First-principles data

Within HSE06, Ba2SrBi6Ta6O27 [Immm, no. 71] is found to have a theoretical band gap including spin-orbit coupling of 3.12 eV.